Relaxed structures from a DFT study of these cases:
- a single Co adatom on Si(111), with one CH3 on each top Si atom
- a 2-atom Co cluster on Si(111), with one CH3 on each top Si atom
- a 3-atom Co cluster on Si(111), with one CH3 on each top Si atom
- a 4-atom Co cluster on Si(111), with one CH3 on each top Si atom
- a 5-atom Co cluster on Si(111), with one CH3 on each top Si atom
- a 6-atom Co cluster on Si(111), with one CH3 on each top Si atom

They can include metastable forms and reference structures, such as a clean host or a free molecule. Learned potentials proposed many of the starting structures, and made any amorphous part.

A slab (C9Co6H36Si54, net moment 2.5 μB), relaxed in r2SCAN+rVV10 with the first 27 atoms held:
105
Lattice="11.531 0 0 -5.7655 9.9861 0 0 0 29.4" pbc="T T F"
H 1.919 1.111 2
H 5.762 1.111 2
H 9.606 1.111 2
H -0.003 4.44 2
H 3.841 4.44 2
H 7.684 4.44 2
H -1.925 7.769 2
H 1.919 7.769 2
H 5.762 7.769 2
Si 1.919 1.111 3.496
Si 5.762 1.111 3.496
Si 9.606 1.111 3.496
Si -0.003 4.44 3.496
Si 3.841 4.44 3.496
Si 7.684 4.44 3.496
Si -1.925 7.769 3.496
Si 1.919 7.769 3.496
Si 5.762 7.769 3.496
Si 3.841 0.002 4.28
Si 7.684 0.002 4.28
Si 11.528 0.002 4.28
Si 1.919 3.33 4.28
Si 5.762 3.33 4.28
Si 9.606 3.33 4.28
Si -0.003 6.659 4.28
Si 3.841 6.659 4.28
Si 7.684 6.659 4.28
Si -3.79 6.826 6.54
Si 3.908 0.085 6.616
Si -1.915 3.342 6.587
Si 0.056 6.588 6.65
Si 3.939 6.59 6.636
Si 5.678 9.946 6.607
Si 1.894 3.305 6.676
Si 5.69 3.307 6.656
Si 1.881 9.874 6.655
Si 7.725 2.166 7.325
Si -1.983 5.563 7.378
Si -3.806 9.046 7.372
Si -0.105 2.14 7.5
Si -0.115 8.772 7.515
Co 3.952 4.513 7.612
Co 5.872 7.819 7.638
Si 3.719 8.696 7.649
Si 1.861 5.429 7.728
Si 5.937 5.6 7.655
Co 5.755 1.154 7.786
Si 3.685 2.205 7.817
Co 7.273 3.995 8.575
Si -2.626 5.291 9.615
Si -4.653 8.53 9.633
Si 6.988 1.937 9.662
Co 4.966 2.974 9.675
Si 4.537 5.227 9.708
Co 6.596 6.269 9.722
Si -0.689 1.985 9.81
Si -0.659 8.619 9.825
Si 3.172 8.599 9.938
Si 2.936 1.718 10
Si 1.212 5.246 9.989
Si -2.703 7.47 10.489
Si 8.876 0.883 10.595
Si -0.796 4.186 10.646
Si 0.999 0.635 10.727
Si 4.973 0.823 10.733
Si 6.604 4.253 10.718
Si 1.22 7.496 10.734
Si 4.94 7.322 10.835
Si 2.974 3.922 10.933
C -2.632 7.486 12.393
C 8.961 0.922 12.495
C 7.053 4.049 12.539
C 1.056 0.604 12.628
C 5.157 0.786 12.623
C -0.766 4.191 12.55
C 1.246 7.537 12.638
H 8.117 4.213 12.709
C 4.955 7.314 12.736
H 9.978 0.718 12.83
C 3.059 3.983 12.83
H -3.189 6.638 12.795
H -1.603 7.429 12.754
H -3.077 8.398 12.793
H 8.316 0.146 12.911
H 6.203 0.782 12.932
H 8.652 1.881 12.909
H 6.774 3.07 12.927
H 0.259 4.038 12.897
H -1.114 5.146 12.947
H 2.089 0.5 12.968
H 0.666 1.545 13.024
H -1.381 3.399 12.977
H 0.539 6.811 13.046
H 2.238 7.276 13.009
H 0.985 8.521 13.029
H -1.084 9.877 13.032
H 4.678 1.662 13.063
H 6.509 4.813 13.102
H 4.486 6.406 13.121
H 5.986 7.333 13.098
H -5.292 9.772 13.052
H 4.097 3.944 13.168
H 2.611 4.906 13.204
H 4.425 8.173 13.152
H 2.527 3.143 13.281

A slab (C9Co6H36Si54, net moment 3 μB), relaxed in r2SCAN+rVV10 with the first 27 atoms held:
105
Lattice="11.531 0 0 -5.7655 9.9861 0 0 0 29.4" pbc="T T F"
H 1.919 1.111 2
H 5.762 1.111 2
H 9.606 1.111 2
H -0.003 4.44 2
H 3.841 4.44 2
H 7.684 4.44 2
H -1.925 7.769 2
H 1.919 7.769 2
H 5.762 7.769 2
Si 1.919 1.111 3.496
Si 5.762 1.111 3.496
Si 9.606 1.111 3.496
Si -0.003 4.44 3.496
Si 3.841 4.44 3.496
Si 7.684 4.44 3.496
Si -1.925 7.769 3.496
Si 1.919 7.769 3.496
Si 5.762 7.769 3.496
Si 3.841 0.002 4.28
Si 7.684 0.002 4.28
Si 11.528 0.002 4.28
Si 1.919 3.33 4.28
Si 5.762 3.33 4.28
Si 9.606 3.33 4.28
Si -0.003 6.659 4.28
Si 3.841 6.659 4.28
Si 7.684 6.659 4.28
Si 3.837 0.136 6.645
Si 9.604 3.271 6.586
Si 1.855 3.417 6.63
Si 5.822 3.416 6.631
Si 3.841 6.477 6.642
Si 1.951 9.886 6.564
Si 5.727 9.886 6.564
Si -3.737 6.607 6.677
Si -0.11 6.607 6.677
Si 3.839 8.684 7.404
Si -3.812 8.936 7.439
Si -0.043 8.936 7.436
Si 3.838 2.432 7.476
Co 9.604 0.962 7.628
Si 0.045 2.083 7.63
Si 7.631 2.083 7.629
Co -0.02 4.319 7.606
Co 7.698 4.319 7.608
Si 1.813 5.733 7.7
Si 5.868 5.734 7.698
Si -1.926 5.492 8.056
Co 9.605 3.095 8.883
Si 3.841 9.704 9.595
Co -0.115 1.185 9.703
Co 7.79 1.181 9.703
Si -3.918 9.713 9.684
Si 0.068 9.708 9.682
Si 3.834 2.955 9.8
Si 7.585 3.543 9.803
Si 0.092 3.55 9.801
Si 1.961 6.448 9.972
Si 5.733 6.447 9.972
Si -1.921 6.528 10.192
Si 1.812 2.026 10.649
Si 5.853 2.012 10.64
Si 3.848 5.225 10.683
Si 1.96 8.746 10.668
Si 5.727 8.747 10.67
Si -1.925 8.839 10.68
Si 9.6 1.98 10.84
Si 0.054 5.534 11.058
Si 7.64 5.528 11.06
C 1.885 1.993 12.548
C 5.794 1.996 12.541
C 3.854 5.127 12.586
C 1.98 8.756 12.571
C 5.684 8.771 12.566
C -1.92 8.921 12.578
C 9.602 2.299 12.702
H 2.287 1.046 12.909
H 6.317 1.126 12.942
H 4.774 2.002 12.929
H 2.519 2.792 12.935
H 6.303 2.887 12.917
H 4.663 8.645 12.928
H 2.457 9.662 12.948
H 0.883 2.111 12.963
H -1.318 3.167 12.959
H 4.528 4.357 12.96
H 2.857 4.932 12.981
C 0.141 5.501 12.957
C 7.571 5.507 12.957
H 4.189 6.089 12.984
H 2.52 7.89 12.959
H 6.285 7.957 12.976
H -1.26 8.144 12.972
H -2.924 8.732 12.963
H 0.962 8.723 12.964
H -5.462 9.716 12.951
H -1.58 9.881 12.962
H 8.591 2.452 13.082
H 10.028 1.43 13.211
H 0.702 4.637 13.317
H 8.25 4.744 13.343
H 6.57 5.298 13.335
H -0.868 5.445 13.374
H 0.615 6.401 13.353
H -3.636 6.468 13.363

A slab (C9Co6H36Si54), relaxed in PBEsol with the first 27 atoms held:
105
Lattice="11.531 0 0 -5.7655 9.9861 0 0 0 29.4" pbc="T T F"
H 1.919 1.111 2
H 5.762 1.111 2
H 9.606 1.111 2
H -0.003 4.44 2
H 3.841 4.44 2
H 7.684 4.44 2
H -1.925 7.769 2
H 1.919 7.769 2
H 5.762 7.769 2
Si 1.919 1.111 3.496
Si 5.762 1.111 3.496
Si 9.606 1.111 3.496
Si -0.003 4.44 3.496
Si 3.841 4.44 3.496
Si 7.684 4.44 3.496
Si -1.925 7.769 3.496
Si 1.919 7.769 3.496
Si 5.762 7.769 3.496
Si 3.841 0.002 4.28
Si 7.684 0.002 4.28
Si 11.528 0.002 4.28
Si 1.919 3.33 4.28
Si 5.762 3.33 4.28
Si 9.606 3.33 4.28
Si -0.003 6.659 4.28
Si 3.841 6.659 4.28
Si 7.684 6.659 4.28
Si 2.182 3.339 6.518
Si 0.002 0.166 6.639
Si 5.814 3.55 6.559
Si -1.933 9.927 6.567
Si 1.926 9.956 6.56
Si -1.964 3.439 6.67
Si 0.041 6.564 6.697
Si 3.884 6.584 6.699
Si 7.588 6.629 6.67
Si 0.015 8.859 7.366
Si 3.883 8.937 7.429
Si 0.034 2.466 7.5
Si -3.902 8.953 7.46
Si 7.73 2.066 7.645
Co 3.935 4.387 7.587
Co 7.667 4.386 7.611
Si 3.893 2.035 7.664
Si -1.995 5.772 7.749
Si 1.954 5.626 7.942
Si 5.786 5.628 8.075
Co 1.878 3.333 8.656
Co 5.796 2.987 8.765
Si 5.753 0.002 9.47
Si 3.74 9.913 9.618
Si -3.757 9.923 9.654
Co 3.89 1.414 9.815
Co 7.583 1.364 9.801
Si 7.753 3.721 9.789
Si 3.851 3.775 9.809
Si -0.024 3.346 9.882
Si -1.897 6.719 9.963
Si 1.857 6.738 10.055
Si 5.769 6.777 10.162
Si 9.565 2.211 10.622
Si 5.76 9.113 10.642
Si 1.971 2.226 10.721
Si -1.855 9.049 10.681
Si 1.838 9.079 10.722
Si 5.747 2.156 10.894
Si -0.052 5.574 10.858
Si 7.728 5.758 11.024
Si 3.81 5.795 11.058
C 9.633 2.281 12.524
C 5.772 9.213 12.538
C 1.926 2.426 12.608
C -1.824 9.02 12.579
C 1.864 9.025 12.625
C 5.761 2.642 12.718
C -0.096 5.546 12.764
H 11.17 0.197 12.903
H -0.876 2.353 12.923
H 9.066 3.168 12.856
H 1.349 3.314 12.911
H 5.092 3.492 12.927
C 7.769 5.762 12.923
H -0.788 8.958 12.945
H -4.734 9.062 12.915
H 9.133 1.396 12.952
H 1.434 1.542 13.046
H 2.945 2.488 13.02
C 3.765 5.768 12.958
H 1.419 8.09 13.005
H -2.378 8.151 12.969
H 5.132 8.419 12.959
H 2.903 9.083 12.985
H -2.277 9.941 12.978
H 1.312 9.879 13.047
H 6.779 2.875 13.063
H -0.761 4.755 13.148
H -0.463 6.515 13.142
H 0.91 5.38 13.181
H 5.391 1.774 13.292
H 3.084 4.986 13.332
H 7 5.08 13.32
H -2.783 5.449 13.316
H 3.416 6.738 13.347
H 7.55 6.77 13.311
H 4.769 5.581 13.373

A slab (C9Co6H36Si54), relaxed in rev-vdW-DF2 with the first 27 atoms held:
105
Lattice="11.531 0 0 -5.7655 9.9861 0 0 0 29.4" pbc="T T F"
H 1.919 1.111 2
H 5.762 1.111 2
H 9.606 1.111 2
H -0.003 4.44 2
H 3.841 4.44 2
H 7.684 4.44 2
H -1.925 7.769 2
H 1.919 7.769 2
H 5.762 7.769 2
Si 1.919 1.111 3.496
Si 5.762 1.111 3.496
Si 9.606 1.111 3.496
Si -0.003 4.44 3.496
Si 3.841 4.44 3.496
Si 7.684 4.44 3.496
Si -1.925 7.769 3.496
Si 1.919 7.769 3.496
Si 5.762 7.769 3.496
Si 3.841 0.002 4.28
Si 7.684 0.002 4.28
Si 11.528 0.002 4.28
Si 1.919 3.33 4.28
Si 5.762 3.33 4.28
Si 9.606 3.33 4.28
Si -0.003 6.659 4.28
Si 3.841 6.659 4.28
Si 7.684 6.659 4.28
Si 2.18 3.303 6.532
Si 0.002 0.162 6.649
Si 5.813 3.536 6.576
Si -1.926 9.923 6.576
Si 1.926 9.949 6.566
Si -1.969 3.433 6.677
Si 0.037 6.567 6.708
Si 3.878 6.594 6.713
Si 7.599 6.643 6.687
Si 0.018 8.853 7.382
Si 0.022 2.457 7.509
Si 3.882 8.941 7.458
Si -3.897 8.967 7.486
Co 3.941 4.382 7.614
Co 7.667 4.377 7.646
Si 3.892 2.015 7.695
Si 7.734 2.047 7.664
Si -1.992 5.779 7.773
Si 1.948 5.656 7.96
Si 5.787 5.652 8.09
Co 1.842 3.377 8.672
Co 5.8 2.964 8.804
Si 0.007 9.909 9.525
Si -3.764 9.876 9.719
Si 3.762 9.865 9.68
Co 7.596 1.329 9.836
Si 7.76 3.694 9.839
Co 3.933 1.356 9.859
Si -0.028 3.313 9.938
Si 3.839 3.731 9.852
Si -1.893 6.673 10.023
Si 1.871 6.689 10.116
Si 5.771 6.725 10.223
Si 1.981 2.183 10.743
Si 9.57 2.178 10.679
Si -1.853 8.999 10.74
Si 5.766 9.046 10.715
Si 1.856 9.024 10.782
Si 5.769 2.111 10.948
Si -0.043 5.536 10.927
Si 3.819 5.737 11.124
Si 7.73 5.715 11.091
C 9.646 2.244 12.591
C 1.949 2.382 12.646
C -1.831 8.991 12.649
C 5.778 9.142 12.621
C 1.87 9.002 12.696
C 5.791 2.575 12.789
C -0.083 5.528 12.843
H 9.109 3.144 12.928
H 11.226 0.138 12.993
H 9.132 1.374 13.023
H -0.861 2.288 12.985
H 2.969 2.454 13.047
H 1.369 3.259 12.963
H 5.142 3.433 13.013
C 3.773 5.724 13.034
C 7.76 5.724 13
H -2.349 8.108 13.049
H 5.1 8.381 13.037
H -4.741 8.937 13
H -0.798 8.975 13.023
H -2.322 9.894 13.039
H 1.474 1.492 13.087
H 6.81 2.783 13.143
H 1.363 8.107 13.088
H 2.907 8.993 13.065
H 1.376 9.894 13.104
H -0.737 4.741 13.241
H -0.45 6.497 13.213
H 5.401 1.707 13.347
H 0.925 5.372 13.253
H 3.125 4.922 13.417
H 7.005 5.029 13.394
H -2.792 5.433 13.403
H 3.385 6.681 13.413
H 7.517 6.727 13.381
H 4.78 5.582 13.452

A slab (C9Co6H36Si54, net moment 1.3 μB), relaxed in PBEsol with the first 27 atoms held:
105
Lattice="11.531 0 0 -5.7655 9.9861 0 0 0 29.4" pbc="T T F"
H 1.919 1.111 2
H 5.762 1.111 2
H 9.606 1.111 2
H -0.003 4.44 2
H 3.841 4.44 2
H 7.684 4.44 2
H -1.925 7.769 2
H 1.919 7.769 2
H 5.762 7.769 2
Si 1.919 1.111 3.496
Si 5.762 1.111 3.496
Si 9.606 1.111 3.496
Si -0.003 4.44 3.496
Si 3.841 4.44 3.496
Si 7.684 4.44 3.496
Si -1.925 7.769 3.496
Si 1.919 7.769 3.496
Si 5.762 7.769 3.496
Si 3.841 0.002 4.28
Si 7.684 0.002 4.28
Si 11.528 0.002 4.28
Si 1.919 3.33 4.28
Si 5.762 3.33 4.28
Si 9.606 3.33 4.28
Si -0.003 6.659 4.28
Si 3.841 6.659 4.28
Si 7.684 6.659 4.28
Si 3.837 0.159 6.648
Si 9.604 3.256 6.581
Si 1.84 3.424 6.624
Si 5.834 3.425 6.625
Si 3.839 6.44 6.642
Si 1.975 9.873 6.563
Si 5.701 9.874 6.563
Si -3.715 6.616 6.664
Si -0.136 6.615 6.665
Si 3.838 8.655 7.419
Si -3.821 8.947 7.433
Si -0.035 8.948 7.433
Si 3.837 2.468 7.477
Co 9.602 0.981 7.617
Si 0.058 2.087 7.627
Si 7.619 2.089 7.625
Co -0.027 4.343 7.596
Co 7.7 4.343 7.599
Si 1.789 5.761 7.726
Si 5.889 5.765 7.726
Si -1.929 5.524 8.087
Co 9.603 3.189 8.876
Si 3.837 9.738 9.565
Si -3.927 9.828 9.637
Si 0.073 9.824 9.639
Co -0.12 1.191 9.688
Co 7.789 1.199 9.691
Si 3.832 3.049 9.784
Si 0.098 3.68 9.782
Si 7.573 3.668 9.784
Si 1.954 6.581 9.961
Si 5.725 6.587 9.96
Si -1.93 6.669 10.166
Si 5.882 2.15 10.62
Si 1.773 2.166 10.624
Si -1.928 8.991 10.628
Si 3.842 5.336 10.659
Si 1.933 8.88 10.693
Si 5.754 8.888 10.695
Si 9.602 2.029 10.792
Si 0.034 5.675 11.04
Si 7.639 5.668 11.039
C 1.853 2.105 12.522
C 5.811 2.118 12.523
C -1.927 9.074 12.527
C 9.604 2.37 12.649
C 3.853 5.217 12.561
C 1.962 8.857 12.594
C 5.69 8.871 12.59
H 4.144 0.072 12.909
H 2.247 1.134 12.862
H 6.318 1.224 12.919
H 4.778 2.138 12.902
H 0.845 2.23 12.949
H 2.509 2.893 12.923
H 6.338 3.003 12.918
H -1.273 3.227 12.882
H 4.566 4.46 12.923
C 0.121 5.616 12.938
C 7.568 5.623 12.937
H -1.232 8.316 12.924
H -2.933 8.842 12.913
H 4.649 8.762 12.934
H 8.588 2.586 13.014
H 2.856 4.973 12.957
H 4.151 6.194 12.975
H 2.504 7.974 12.967
H 6.27 8.027 12.993
H 0.936 8.823 12.992
H -5.436 9.809 12.999
H 2.45 9.763 12.986
H 9.991 1.491 13.19
H 0.756 4.785 13.282
H 8.282 4.875 13.319
H 6.564 5.365 13.305
H -0.889 5.471 13.355
H -3.68 6.598 13.363
H 0.528 6.551 13.354

A slab (C9Co6H36Si54, net moment 1.5 μB), relaxed in rev-vdW-DF2 with the first 27 atoms held:
105
Lattice="11.531 0 0 -5.7655 9.9861 0 0 0 29.4" pbc="T T F"
H 1.919 1.111 2
H 5.762 1.111 2
H 9.606 1.111 2
H -0.003 4.44 2
H 3.841 4.44 2
H 7.684 4.44 2
H -1.925 7.769 2
H 1.919 7.769 2
H 5.762 7.769 2
Si 1.919 1.111 3.496
Si 5.762 1.111 3.496
Si 9.606 1.111 3.496
Si -0.003 4.44 3.496
Si 3.841 4.44 3.496
Si 7.684 4.44 3.496
Si -1.925 7.769 3.496
Si 1.919 7.769 3.496
Si 5.762 7.769 3.496
Si 3.841 0.002 4.28
Si 7.684 0.002 4.28
Si 11.528 0.002 4.28
Si 1.919 3.33 4.28
Si 5.762 3.33 4.28
Si 9.606 3.33 4.28
Si -0.003 6.659 4.28
Si 3.841 6.659 4.28
Si 7.684 6.659 4.28
Si 9.605 3.263 6.595
Si 1.839 3.421 6.634
Si 5.835 3.424 6.635
Si 1.974 9.872 6.568
Si 5.701 9.871 6.568
Si 3.837 0.172 6.66
Si 3.839 6.447 6.654
Si -3.726 6.638 6.681
Si -0.125 6.637 6.681
Si 3.837 8.657 7.437
Si 3.837 2.48 7.505
Si -3.82 8.969 7.467
Si -0.036 8.97 7.464
Co 9.604 0.995 7.64
Si 7.605 2.08 7.648
Co -0.03 4.341 7.637
Co 7.706 4.342 7.638
Si 0.074 2.077 7.653
Si 1.791 5.772 7.754
Si 5.888 5.776 7.755
Si -1.928 5.562 8.102
Co 9.604 3.179 8.939
Si 3.837 9.711 9.594
Co -0.128 1.21 9.742
Co 7.797 1.22 9.742
Si -3.927 9.819 9.699
Si 0.069 9.812 9.7
Si 3.833 3.045 9.835
Si 0.113 3.674 9.839
Si 7.563 3.662 9.837
Si 1.952 6.565 10.01
Si 5.729 6.569 10.012
Si -1.929 6.656 10.22
Si 5.869 2.135 10.687
Si 1.786 2.158 10.693
Si 3.842 5.332 10.72
Si 1.944 8.865 10.746
Si -1.932 8.972 10.7
Si 5.738 8.869 10.75
Si 9.601 2.027 10.881
Si 0.033 5.663 11.104
Si 7.644 5.654 11.104
C 1.855 2.112 12.602
C 5.805 2.117 12.6
C 3.849 5.24 12.634
C -1.93 9.052 12.609
C 9.597 2.377 12.748
C 1.97 8.861 12.658
C 5.676 8.867 12.656
H 4.137 0.047 12.995
H 2.2 1.132 12.959
H 6.312 1.23 13.003
H 4.775 2.138 12.984
H 0.853 2.286 13.02
H 2.539 2.873 13.001
H 6.33 3.004 12.986
H -1.292 3.236 12.993
H 4.563 4.498 13.014
H 2.855 4.998 13.033
C 0.112 5.625 13.013
C 7.589 5.627 13.012
H 4.14 6.225 13.032
H 2.491 7.972 13.043
H -1.237 8.296 13.007
H 4.645 8.718 13.005
H -2.935 8.821 12.995
H 2.475 9.758 13.043
H 8.58 2.576 13.113
H 6.291 8.054 13.066
H 0.945 8.853 13.054
H -5.49 9.822 13.059
H 9.989 1.498 13.284
H 0.722 4.784 13.372
H 8.291 4.871 13.394
H 6.587 5.393 13.397
H -0.902 5.513 13.426
H -3.635 6.599 13.424
H 0.54 6.552 13.421
